Simulation summary

According to r²SCAN, vacancy-assisted Mo migration in NbAl3 (niobium trialuminide) [I4/mmm] (starting from Mo_Al + V_Al, lowest-energy pair with Mo moved to the Nb site) has a QTAIM (Bader) net atomic charge of Mo at the saddle point of -0.85 e, a transition-state molybdenum magnetic moment of 0 Bohr magnetons, a saddle-point relaxation volume of 0.5 Å^3, a closest Mo-Al contact in the saddle-point configuration of 2.71 angstrom and a closest Mo-Nb contact in the saddle-point configuration of 2.75 angstrom.
According to r²SCAN on r²SCAN+rVV10 geometries, a surface Mo atom (bonded to 10 Mo, and to 2 C and Co of the adsorbate; 0.2 Å below the adsorbate-free surface's top heavy atom) beside intact adsorbed Co(CO)3(NO) on bare (110)-oriented molybdenum surface (θ = 0.89 nm⁻²) has a Mo Bader charge (ground state) of 0.31 e and a Bader charge of Mo with the core hole (hole charge included) of -0.17 e.
At the r²SCAN level, Mo interstitial in a-SrTiO3 (charge +6 e, most stable site in each amorphous cell, cell-averaged) (remark: a learned potential made the glass) shows a Bader charge of Mo of 2.83 e and a total magnetic moment of 0.0 Bohr magnetons.
At the r²SCAN on r²SCAN+rVV10 geometries level, a Mo atom (in C10H26MoN3O; bonded to 3 N and O, and to O of the surface) of the adsorbed product of the step O-Mo(NtBu)2(NMe2)* + H2O → O-Mo(NtBu)(NHtBu)(NMe2)(OH)* (earlier: Mo(NtBu)2(NMe2)2 binds at O-H and loses NMe2 as HNMe2) on α-cristobalite SiO2(101) with 4.9 Q³ silanols/nm² (θ = 0.61 nm⁻²) (remark: the product may have lower forms) shows a Mo Bader charge (ground state) of 2.40 e, a Bader charge of Mo with the core hole (hole charge included) of 2.06 e and a ΔN_Bader of the adsorbate (core-hole state minus ground state, overestimates charge transfer) of 0.21.
At the r²SCAN on r²SCAN+rVV10 geometries level, a Mo atom (bonded to 6 C) of intact adsorbed Mo(CO)6 on bare (100) face of MgO (θ = 0.71 nm⁻²) (remark: a bond of the surface opens) shows a Mo Bader charge (ground state) of 1.36 e, a Bader charge of Mo with the core hole (hole charge included) of 1.07 e and a ΔN_Bader of the adsorbate (core-hole state minus ground state, overestimates charge transfer) of 0.15.
According to r²SCAN, vacancy-assisted Mo migration in Ti3SiC2 (titanium silicon carbide) [P63/mmc] (Si-site substitutional–vacancy pair, vacancy also on the Si site) has a Q_Bader(Mo), lowest-energy state of -0.61 e, a local magnetic moment on Mo in the most stable configuration of 0.03 Bohr magnetons, a relaxation volume Ω_rel of the lowest-energy state of 4.2 Å^3, a shortest Mo-Ti distance in the lowest-energy state of 2.63 angstrom and a shortest Mo-Si distance in the lowest-energy state of 2.70 angstrom.
At the r²SCAN level, a substitutional Mo impurity at the Si site in RuSi (ruthenium monosilicide) [Pm-3m] shows a Bader charge on Mo of 0.84 e, a magnetic moment on the Mo atom of 1.33 Bohr magnetons, a relaxation volume ΔV_rel of 6.0 Å^3, a nearest Mo–Ru separation of 2.59 angstrom and a nearest Mo–Si separation of 2.90 angstrom.
At the r²SCAN on r²SCAN+rVV10 geometries level, a Mo atom (bonded to 6 F, and to N of the surface) of intact adsorbed MoF6 on bare (10-10) face of GaN (θ = 1.01 nm⁻²) (remark: less sure, as electrons probably drifted into a level that the hole pulls down) shows a Bader charge of Mo with the core hole (hole charge included) of 2.53 e and a ΔN_Bader of the adsorbate (core-hole state minus ground state, overestimates charge transfer) of 0.91.
At the r²SCAN level, a substitutional Se impurity at the S site adjacent to a substitutional O impurity at the S site in 2H-molybdenum disulfide [P63/mmc] (2H polytype, experimental lattice constants, charge state 0) shows a Bader charge of one Mo atom 1.7 Å from the defect center of 1.35 e, an average partial charge from Bader analysis of 2 sulfur atoms 2.7 Å away from the defect center of -0.64 e, a Bader charge of one Mo atom 2.7 Å from the defect center of 1.39 e, a Bader charge of one Mo atom 2.8 Å from the defect center of 1.21 e, a Bader charge of one S atom 3.3 Å from the defect center of -0.64 e and a Bader charge of one S atom 3.4 Å from the defect center of -0.61 e.
At the r²SCAN on r²SCAN+rVV10 geometries level, a Mo atom (bonded to 6 F, and to O of the surface) of intact adsorbed MoF6 on clean h-La2O3(0001) surface (θ = 0.83 nm⁻²) (remark: partly dissociated, with a bond stretched by over 18%; at best metastable, as a reacted form is lower; a bond of the surface opens; a little less sure, as it converged slowly) shows a Bader charge of Mo with the core hole (hole charge included) of 2.71 e and a ΔN_Bader of the adsorbate (core-hole state minus ground state, overestimates charge transfer) of 0.75.
At the r²SCAN level, an extra Mo atom in amorphous Al3O3N (charge +4, mean over cells' lowest sites) (remark: a learned potential made the glass) shows a Bader charge of Mo of 1.97 e and a total magnetic moment of 2 Bohr magnetons.
At the r²SCAN on r²SCAN+rVV10 geometries level, a Mo atom (bonded to 2 O and 2 Cl, and to S of the surface) of intact adsorbed MoO2Cl2 on bare zinc-blende ZnS(110) (coverage 0.82 per nm²) (remark: less sure, as electrons probably drifted into a level that the hole pulls down) shows a Bader charge of Mo with the core hole (hole charge included) of 2.04 e and a ΔN_Bader of the adsorbate (core-hole state minus ground state, overestimates charge transfer) of 0.72.